Calculated properties

Q: What does DFT-r2SCAN give for ScNi<sub>2</sub>Au (space group P4/mmm)?
A: The wavelength of the reflectance dip is 430 nm and the reflectivity at the bottom of the spectral dip is 56 %.

Task: estimate the DFT-r2SCAN result for PdCu<sub>2</sub>Au<sub>3</sub>In<sub>3</sub> (space group P-62m).
Answer: wavelength of the reflectance dip 520 nm and reflectivity at the bottom of the spectral dip 58 %

Task: estimate the r2SCAN+rVV10 result for Y<sub>8</sub>CTe<sub>3</sub>S<sub>3</sub> (space group R-3m).
Answer: wavelength of the reflectance dip 410 nm and reflectivity at the bottom of the spectral dip 22 %

Q: What does DFT-r2SCAN give for CaAu<sub>2</sub>Al<sub>2</sub> (space group I4/mmm)?
A: The wavelength of the reflectance dip is 530 nm and the reflectivity at the bottom of the spectral dip is 56 %.

Q: What does DFT-r2SCAN give for CaYGa3 (space group Cmcm)?
A: The wavelength of the reflectance dip is 420 nm and the reflectivity at the bottom of the spectral dip is 38 %.

Task: estimate the DFT-r2SCAN result for GaZrS (space group P4/nmm).
Answer: wavelength of the reflectance dip 470 nm and reflectivity at the bottom of the spectral dip 35 %

Q: What does DFT-r2SCAN give for Sc2SnO2 (space group I4/mmm)?
A: The wavelength of the reflectance dip is 420 nm and the reflectivity at the bottom of the spectral dip is 31 %.

Q: What does DFT-r2SCAN give for CaPtGeSi (space group Cmcm)?
A: The wavelength of the reflectance dip is 560 nm and the reflectivity at the bottom of the spectral dip is 36 %.

Task: estimate the DFT-r2SCAN result for Ni<sub>4</sub>In<sub>3</sub>Ga<sub>2</sub> (space group C2/m).
Answer: wavelength of the reflectance dip 410 nm and reflectivity at the bottom of the spectral dip 46 %

Task: estimate the r2SCAN+rVV10 result for FrTlH (space group R-3m).
Answer: wavelength of the reflectance dip 520 nm and reflectivity at the bottom of the spectral dip 34 %

Task: estimate the DFT-r2SCAN result for Y<sub>4</sub>PtIn<sub>12</sub> (space group Im-3m).
Answer: wavelength of the reflectance dip 720 nm and reflectivity at the bottom of the spectral dip 62 %

Task: estimate the DFT-r2SCAN result for La<sub>3</sub>MgIn<sub>2</sub> (space group P-3m1).
Answer: wavelength of the reflectance dip 410 nm and reflectivity at the bottom of the spectral dip 53 %

Q: What does DFT-r2SCAN give for La<sub>2</sub>Ni<sub>4</sub>BiSb<sub>3</sub> (space group P-4m2)?
A: The wavelength of the reflectance dip is 410 nm and the reflectivity at the bottom of the spectral dip is 40 %.

Task: estimate the DFT-r2SCAN result for Y<sub>3</sub>NiPt<sub>2</sub>Pb<sub>3</sub> (space group P-62m).
Answer: wavelength of the reflectance dip 490 nm and reflectivity at the bottom of the spectral dip 50 %

Task: estimate the r2SCAN+rVV10 result for Y<sub>3</sub>Se<sub>4</sub> (space group C2/m).
Answer: wavelength of the reflectance dip 740 nm and reflectivity at the bottom of the spectral dip 7 %

Task: estimate the DFT-r2SCAN result for SrRhPdGe<sub>2</sub> (space group I-4m2).
Answer: wavelength of the reflectance dip 490 nm and reflectivity at the bottom of the spectral dip 36 %

Q: What does DFT-r2SCAN give for Ca3Ag3Sb2As (space group P-62m)?
A: The wavelength of the reflectance dip is 700 nm and the reflectivity at the bottom of the spectral dip is 39 %.

Task: estimate the DFT-r2SCAN result for Ac<sub>4</sub>Rh<sub>3</sub> (space group C2/m).
Answer: wavelength of the reflectance dip 690 nm and reflectivity at the bottom of the spectral dip 48 %

Q: What does DFT-r2SCAN give for NdMg2 (space group Fd-3m)?
A: The wavelength of the reflectance dip is 570 nm and the reflectivity at the bottom of the spectral dip is 49 %.

Task: estimate the DFT-r2SCAN result for Zr<sub>2</sub>Fe<sub>2</sub>Rh<sub>2</sub>GaAl (space group P-4m2).
Answer: wavelength of the reflectance dip 620 nm and reflectivity at the bottom of the spectral dip 43 %

Task: estimate the DFT-r2SCAN result for CrRh<sub>2</sub>Zn (space group P4/mmm).
Answer: wavelength of the reflectance dip 400 nm and reflectivity at the bottom of the spectral dip 55 %

Q: What does DFT-r2SCAN give for SrNi<sub>4</sub>Ga<sub>6</sub> (space group P-6m2)?
A: The wavelength of the reflectance dip is 400 nm and the reflectivity at the bottom of the spectral dip is 44 %.

Q: What does DFT-r2SCAN give for YNiPdIn (space group F-43m)?
A: The wavelength of the reflectance dip is 400 nm and the reflectivity at the bottom of the spectral dip is 20 %.

Task: estimate the DFT-r2SCAN result for BaRh2In5 (space group Immm).
Answer: wavelength of the reflectance dip 410 nm and reflectivity at the bottom of the spectral dip 38 %